Simulation summary

HSE06 predicts that Vac_{Ag}× in Ag₂ThRb₂Se₄ in C2/m, monoclinic (cell size N_atoms = 27) has a theoretical widest gap near the Fermi level of 1.993 eV and a theoretical gap between filled and empty levels of 0.000 eV.